DFT results

* Al vacancy near the heterointerface of Al0.25Ga0.75N grown pseudomorphically on GaN(0001), Ga-polar (0001) GaN/Al0.25Ga0.75N interface 1, 1.6 Å into the Al0.25Ga0.75N, site with 4 N bonds: HSE06 hybrid DFT (remark: one site in one model; a metastable level; the defect moves or rebonds away from this site; this method missed its lab check; includes rebonding) defect level above the GaN VBM for a change of charge from +3 to +2 with atoms frozen in the initial-state geometry 2.10 eV, relaxation energy after the vertical transition from charge +3 to +2 1.14 eV, defect level above the GaN VBM for a change of charge from +2 to +3 with atoms frozen in the initial-state geometry -0.24 eV, relaxation energy after the vertical transition from charge +2 to +3 1.20 eV, configuration-coordinate difference ΔQ between the +3 and +2 charge states 10.2 amu^½ Å
* V_Ga near the Al2SiO5/GaN(0001) interface, d = 0.8 Å from interface 1 into GaN, (0001) Ga-face of GaN abutting Al2SiO5, NN: 3 N + 1 O: HSE06 hybrid DFT (remark: one site in one model; the defect moves or rebonds away from this site; includes a wider rearrangement of the stack; not converged with the cell's size; this method missed its lab check) defect level above the GaN VBM for a change of charge from +4 to +3 with atoms frozen in the initial-state geometry 0.85 eV, relaxation energy after the vertical transition from charge +4 to +3 0.77 eV, defect level above the GaN VBM for a change of charge from +3 to +4 with atoms frozen in the initial-state geometry -0.65 eV, relaxation energy after the vertical transition from charge +3 to +4 0.73 eV, configuration-coordinate difference ΔQ between the +4 and +3 charge states 2.4 amu^½ Å
* interstitial hydrogen close to the interface between HfO2 and GaN(0001), 1.2 Å into the GaN from interface 1, the Ga face, (0001), of GaN against HfO2, bonded to 1 N at charge +1, bonded to 1 Ga + 1 Hf at charge -1: HSE06 hybrid DFT (remark: one site in one model; a metastable level; includes a wider rearrangement of the stack; the H stays a proton, with its electrons on the stack's own atoms; its depth differs with its charge; this method missed its lab check; includes rebonding) defect level above the GaN VBM for a change of charge from 0 to -1 with atoms frozen in the initial-state geometry 4.07 eV, relaxation energy after the vertical transition from charge 0 to -1 2.83 eV, configuration-coordinate difference ΔQ between the 0 and -1 charge states 19.6 amu^½ Å
* interstitial O at the interfaces of SiO2 on both polar surfaces of GaN, 5.1 Å into the GaN from interface 2, the N face, (000-1), of GaN against SiO2, bonded to 4 Ga at charge +2, bonded to 3 Ga at charge -2: HSE06 hybrid DFT (remark: one site in one model; one charge is only metastable; this method missed its lab check; includes rebonding) defect level above the GaN VBM for a change of charge from -1 to 0 with atoms frozen in the initial-state geometry 0.67 eV, relaxation energy after the vertical transition from charge -1 to 0 2.83 eV, configuration-coordinate difference ΔQ between the 0 and -1 charge states 10.7 amu^½ Å